Calculated properties

[r2SCAN] rhombohedral Bi₆AmO₁₂ (No. 148): magnetization = 0.11 T
[r²SCAN+U shifted to the HSE06 gap] triclinic Gd₂MgCrO₆ (No. 2): index of refraction at 39° to the b-axis for a wavelength of 589 nm = 2.12, refractive index (589 nm, 41° from c) = 2.29, index of refraction at 40° to the a-axis for a wavelength of 589 nm = 2.33
[r2SCAN] monoclinic WMn₂P₁₂ (No. 15): net magnetic moment μ = 0.0 Bohr magnetons per atom
[r2SCAN] orthorhombic PrRh₂Sn₄ (No. 62): Pr 5d projected DOS at the Fermi level (states/eV per Pr atom) = 0.42, Rh 4d projected DOS at the Fermi level (states/eV per Rh atom) = 0.32, Sn 5s projected DOS at the Fermi level (states/eV per Sn atom) = 0.054, Sn 5p projected DOS at the Fermi level (states/eV per Sn atom) = 0.18
[r²SCAN+U] rhombohedral NiCr₂GeO₆ (No. 146): E_f = -2.0 eV atom⁻¹
[r2SCAN] orthorhombic Pd₃In₂P (No. 63): imaginary dielectric function ε2 (interband only) at 3 eV = 11, imaginary dielectric function ε2 (interband only) at 5 eV = 7.2
[r²SCAN+U] monoclinic Li₅Ni₄CoO₁₀ (No. 12): E_f = -1.5 eV atom⁻¹
[r²SCAN+rVV10] K3CeAc2S6 (C2/m): net magnetic moment μ = 0.1 Bohr magnetons per atom
[r2SCAN] cubic MgNbPtCu (No. 216): L* (CIELAB colour) = 80, a* value = 4, b* value = 8, metric chroma C*ab = 9
[r²SCAN+U] triclinic FePuF₆ (No. 2): mean Bader atomic volume of iron = 7.4 Å³, mean Bader atomic volume of plutonium = 18.1 Å³, mean Bader atomic volume of fluorine = 14.3 Å³
[r2SCAN] monoclinic Li₂CuNpS₄ (No. 10): E_f = -1.3 eV atom⁻¹
[r2SCAN] orthorhombic CaAu₂Zn₅ (No. 71): Re(ε) at 633 nm = -17, optical dielectric constant (imaginary part, 633 nm) = 18
[r2SCAN] Ta5Al2Sn (Fmmm): mean Bader atomic volume of tantalum = 18.4 Å³, mean Bader atomic volume of aluminum = 13.5 Å³, mean Bader atomic volume of tin = 21.7 Å³
[r2SCAN] Sc2TiAlC (P4/mmm): volume per atom = 17 A^3/atom
[r2SCAN] rhombohedral SrZnCr₂O₈ (No. 148): electric field gradient Vzz at Sr = -0.79 ×10²¹ V/m², ηQ(Sr) = 0.00, absolute value of eQV_zz/h at the strontium nucleus = 5.84 MHz, highest-frequency Sr NQR line = 0.973 MHz, electric field gradient Vzz at Zn = -0.61 ×10²¹ V/m², ηQ(Zn) = 0.00
[HSE06] tetragonal CuCo₂O₄ (No. 141): theoretical VBM–CBM gap = 2.5 eV [experiment: CuCo2O4 (spinel, Fd-3m): optical gap = 1.38 eV (powder, direct transition, 32 nm crystallites, diffuse reflectance)]
[r2SCAN] tetragonal MgGa₂Al₂ (No. 139): electric field gradient Vzz at Mg = -0.02 ×10²¹ V/m², electric field gradient Vzz at Ga = -2.68 ×10²¹ V/m², ηQ(Ga) = 0.00, absolute value of eQV_zz/h at the gallium nucleus = 11.1 MHz, highest-frequency Ga NQR line = 5.54 MHz, electric field gradient Vzz at Al = -0.32 ×10²¹ V/m²
[r2SCAN] La6Rh2IrN (R3): reflectivity at 450 nm = 44 %, reflectivity at 550 nm = 45 %, reflectivity at 633 nm = 45 %, reflectivity at 650 nm = 45 %
[r²SCAN + SOC] trigonal RbNaTeCl₆ (No. 149): spin splitting of the valence band = 0.00 meV, CB spin splitting = 190 meV
[r²SCAN+U] Sr3FeRhO7 (I4mm): largest sphere-integrated spin magnetisation = 3.63 μB
[r2SCAN] orthorhombic Sc₄AsP₂ (No. 63): net magnetic moment μ = 0.0 Bohr magnetons per atom
[r2SCAN] BaHg2Tl2 (P42/mnm): reflectivity at 450 nm = 63 %, reflectivity at 550 nm = 65 %, reflectivity at 633 nm = 64 %, reflectivity at 650 nm = 64 %
[r2SCAN] monoclinic Mn₂Ga₂Sn (No. 12): mean Bader atomic volume of manganese = 13.6 Å³, mean Bader atomic volume of gallium = 19.3 Å³, mean Bader atomic volume of tin = 23.7 Å³
[r2SCAN] orthorhombic LaMnN₂ (No. 59): electric field gradient Vzz at La = 4.51 ×10²¹ V/m², ηQ(La) = 0.30, absolute value of eQV_zz/h at the lanthanum nucleus = 22.5 MHz, highest-frequency La NQR line = 4.77 MHz, electric field gradient Vzz at Mn = -2.23 ×10²¹ V/m², ηQ(Mn) = 0.22
[r2SCAN] hexagonal Zr₅Sn₃Sb (No. 193): wavelength at the reflectance minimum = 530 nm, reflectivity at the dip = 43 %
[r2SCAN] monoclinic NaAm₃Ti₂Sb₂O₁₄ (No. 12): dNN(Ti–O) = 1.95 Å, dNN(Sb–O) = 1.97 Å, dNN(Am–O) = 2.22 Å, dNN(Na–O) = 2.28 Å
[r²SCAN+rVV10 shifted to the HSE06 gap] CdAl2I8 (C2/m): photon energy hν at the 1 per micron onset of direct absorption = 3.48 eV, theoretical E_onset − Eg = 0.21 eV, photon energy hν at the 10 per micron onset of direct absorption = 3.79 eV, direct absorption coefficient at 589 nm = 0.00 per μm, photovoltaic efficiency limit of a 0.5 μm film from direct optical transitions = 1.4 %
[r2SCAN] hexagonal BaPdO₃ (No. 185): E_f = -1.7 eV atom⁻¹
[r²SCAN+rVV10] orthorhombic Na₄SiSe₄ (No. 62): electric field gradient Vzz at Si = 0.47 ×10²¹ V/m², ηQ(Si) = 0.72
[r2SCAN] tetragonal Sr₂IrInN (No. 123): maximum ρλ over the transport axes = 15.0 ×10⁻¹⁶ Ω m²
[r²SCAN+rVV10 shifted to the HSE06 gap] monoclinic ordered K₀.₅Li₁.₅ThSe₃ (No. 12): theoretical E_onset − Eg = 0.49 eV, photon energy hν at the 10 per micron onset of direct absorption = 3.51 eV, direct absorption coefficient at 589 nm = 0.00 per μm, photovoltaic efficiency limit of a 0.5 μm film from direct optical transitions = 5.5 %
[HSE06] monoclinic MnFe₃Te₄ (No. 8): theoretical VBM–CBM gap = 1.3 eV